Crystal  Symmetry  Case  Method  Result
Sn4Ir3  C2/m  under uniaxial strain of -3.6% in the [100] direction  PBEsol  N(E) within ~0.2 eV of E_F 0.540 states/eV per atom; strain-induced change in total energy 11.43 meV per atom; stress along the uniaxial loading direction (positive for tension) -5.139 GPa
SnFe7  I4/mmm  under uniaxial strain of -3% in the [001] direction  MN15-L  N(E) within ~0.2 eV of E_F 0.505 states/eV per atom; spin polarization near the Fermi level -45.49 %; maximum spin magnetic moment on a single atom 2.833 μB